First-principles data

Sc12MgNi6 in Im-3, #204; r2SCAN; calculated band gap: 0.00 eV
Ga2SiTe in I-42d, #122; HSE06+D3 (remark: without LO-TO splitting); highest zone-center phonon frequency: 428 cm⁻¹
Mn2TiO4 in P4322; r2SCAN+U; mean linear thermal expansion at 300 K in the full quasi-harmonic approximation by r2SCAN+U: 7.3 10⁻⁶/K; share of the positive part of the expansion at 300 K that modes with a negative Grüneisen parameter cancel, by r2SCAN+U: 1 %
D8₈ Mn5Si3; r2SCAN; shear modulus: 89 GPa; Young's modulus: 222 GPa